compound & space group & lab value & method & result \\
\hline
CaBeO2 (calcium beryllium oxide) & Cmcm & - & DFT (r2SCAN) & density ρ 2.44 g/cm³; cohesive energy E_c 5.90 eV atom⁻¹ \\
Ag1 As1 In2 Se2 & I-4m2 & - & r²SCAN+rVV10 & density ρ 5.68 g/cm³; formation energy with respect to competing phases 15 meV atom⁻¹; cohesive energy E_c 3.26 eV atom⁻¹ \\
Sr12O11 & P2/m & - & DFT (r2SCAN) & density ρ 4.86 g/cm³; cohesive energy E_c 5.07 eV atom⁻¹; electronic density of states at the Fermi level N(E_F) 0.10 per eV per atom \\
Sr2BiAlO6 & P21/c & - & r²SCAN+rVV10 & density ρ 6.78 g/cm³; formation energy with respect to competing phases -1 meV atom⁻¹; cohesive energy E_c 5.29 eV atom⁻¹ \\
Cu1 K1 Rb1 Se4 V1 & F222 & - & r²SCAN+rVV10 & density ρ 4.16 g/cm³; formation energy with respect to competing phases 2 meV atom⁻¹; cohesive energy E_c 3.76 eV atom⁻¹ \\
BiVO5 (bismuth vanadium oxide) & C2/c & - & DFT (r2SCAN) & density ρ 5.14 g/cm³; formation energy with respect to competing phases 203 meV atom⁻¹; cohesive energy E_c 4.64 eV atom⁻¹ \\
K1 N16 Nb4 Si8 & P-6m2 & - & DFT (r2SCAN) & density ρ 3.91 g/cm³; formation energy with respect to competing phases 59 meV atom⁻¹; cohesive energy E_c 6.04 eV atom⁻¹ \\
Ga20 N1 Nb4 O39 P1 & P1 & - & DFT (r2SCAN) & density ρ 5.54 g/cm³; cohesive energy E_c 5.24 eV atom⁻¹ \\
Ge1 Hg1 Te1 & P3m1 & - & r²SCAN+rVV10 & density ρ 8.19 g/cm³; formation energy with respect to competing phases 133 meV atom⁻¹; cohesive energy E_c 2.40 eV atom⁻¹; electronic density of states at the Fermi level N(E_F) 0.21 per eV per atom \\
Ag12 Cd6 Mo1 Se12 Si1 Sn4 Te12 & C2 & - & r²SCAN+rVV10 & density ρ 5.88 g/cm³; formation energy with respect to competing phases 104 meV atom⁻¹; cohesive energy E_c 3.04 eV atom⁻¹ \\
Ca3BiI3 (calcium bismuth iodide) & Pm-3m & - & r²SCAN+rVV10 & density ρ 4.57 g/cm³; formation energy with respect to competing phases 10 meV atom⁻¹; cohesive energy E_c 3.52 eV atom⁻¹ \\
PdPtSi2 (palladium platinum silicide) & P21/m & - & DFT (r2SCAN) & density ρ 9.94 g/cm³; formation energy with respect to competing phases -8 meV atom⁻¹; cohesive energy E_c 5.39 eV atom⁻¹; electronic density of states at the Fermi level N(E_F) 0.24 per eV per atom \\
takedaite (Ca3(BO3)2) & - & density 3.1 g/cm³ & DFT (r2SCAN) & density ρ 3.12 g/cm³; formation energy with respect to competing phases -52 meV atom⁻¹; cohesive energy E_c 6.39 eV atom⁻¹ \\
Y3PdAu & Pmc21 & - & DFT (r2SCAN) & density ρ 7.64 g/cm³; cohesive energy E_c 4.72 eV atom⁻¹; electronic density of states at the Fermi level N(E_F) 0.991 per eV per atom \\
Be1 Cu1 In1 Mg1 Te4 & Pc & - & r²SCAN+rVV10 & density ρ 5.24 g/cm³; formation energy with respect to competing phases 28 meV atom⁻¹; cohesive energy E_c 3.32 eV atom⁻¹ \\
Rh7Au5Be10 intermetallic & Amm2 & - & DFT (r2SCAN) & density ρ 11.58 g/cm³; formation energy with respect to competing phases 9 meV atom⁻¹; cohesive energy E_c 4.75 eV atom⁻¹; electronic density of states at the Fermi level N(E_F) 0.23 per eV per atom \\
Cu1 Ge1 O3 & P2/m & Cu1 Ge1 O3 (Pmma): density 5.11 g/cm³ & r²SCAN+U+rVV10 & density ρ 4.86 g/cm³; formation energy with respect to competing phases 77 meV atom⁻¹ \\
H1 N4 Sc2 Ti2 & Fd-3m & - & DFT (r2SCAN) & density ρ 4.72 g/cm³; cohesive energy E_c 5.95 eV atom⁻¹; electronic density of states at the Fermi level N(E_F) 0.203 per eV per atom \\
PrIrSi (praseodymium iridium silicide) & P4/nmm & - & DFT (r2SCAN) & density ρ 9.40 g/cm³ \\
Hf2 O3 Te1 & Pca21 & - & r²SCAN+rVV10 & density ρ 9.60 g/cm³; formation energy with respect to competing phases 54 meV atom⁻¹; cohesive energy E_c 7.16 eV atom⁻¹ \\
ZrSeS & P-31m & - & r²SCAN+rVV10 & density ρ 4.58 g/cm³; cohesive energy E_c 5.58 eV atom⁻¹ \\
Bi1 Hf2 Nb1 O16 Ti3 Zn1 & P-1 & - & r²SCAN+rVV10 & density ρ 6.89 g/cm³; formation energy with respect to competing phases 59 meV atom⁻¹; cohesive energy E_c 6.44 eV atom⁻¹ \\
CaAg3F6 (calcium silver fluoride) & Cmmm & - & DFT (r2SCAN) & density ρ 5.03 g/cm³; formation energy with respect to competing phases 62 meV atom⁻¹; cohesive energy E_c 3.68 eV atom⁻¹ \\
SmRuGe (samarium ruthenium germanide) & Pnma & - & DFT (r2SCAN) & density ρ 9.31 g/cm³; formation energy with respect to competing phases 58 meV atom⁻¹; electronic density of states at the Fermi level N(E_F) 0.66 per eV per atom \\
NaCuO2 (sodium copper oxide) & Pnnm & - & r²SCAN+U & density ρ 4.39 g/cm³; formation energy with respect to competing phases 28 meV atom⁻¹ \\
Ge28 Sb3 & R3m & - & r²SCAN+rVV10 & density ρ 5.45 g/cm³; formation energy with respect to competing phases 46 meV atom⁻¹; cohesive energy E_c 3.89 eV atom⁻¹; electronic density of states at the Fermi level N(E_F) 0.11 per eV per atom \\
Be3TeSe2 & Imm2 & - & r²SCAN+rVV10 & density ρ 4.61 g/cm³; formation energy with respect to competing phases 29 meV atom⁻¹; cohesive energy E_c 4.01 eV atom⁻¹ \\
EuGe15SiTe31 & P1 & - & r²SCAN+rVV10 & density ρ 5.42 g/cm³; formation energy with respect to competing phases 52 meV atom⁻¹; cohesive energy E_c 3.12 eV atom⁻¹ \\
Zr2TaC3 (zirconium tantalum carbide) & P-3m1 & - & DFT (r2SCAN) & density ρ 8.96 g/cm³; formation energy with respect to competing phases 7 meV atom⁻¹; cohesive energy E_c 7.96 eV atom⁻¹; electronic density of states at the Fermi level N(E_F) 0.23 per eV per atom \\
Cu2InTe2 (copper indium telluride) & I4/mmm & - & r²SCAN+rVV10 & density ρ 7.07 g/cm³; formation energy with respect to competing phases 151 meV atom⁻¹; cohesive energy E_c 3.30 eV atom⁻¹; electronic density of states at the Fermi level N(E_F) 0.36 per eV per atom \\
ScZr4N5 (scandium zirconium nitride) & I4/m & - & DFT (r2SCAN) & density ρ 6.69 g/cm³; formation energy with respect to competing phases 5 meV atom⁻¹; cohesive energy E_c 7.08 eV atom⁻¹; electronic density of states at the Fermi level N(E_F) 0.29 per eV per atom \\
FePt2 intermetallic & Immm & - & DFT (r2SCAN) & density ρ 17.05 g/cm³; cohesive energy E_c 5.62 eV atom⁻¹; electronic density of states at the Fermi level N(E_F) 0.57 per eV per atom \\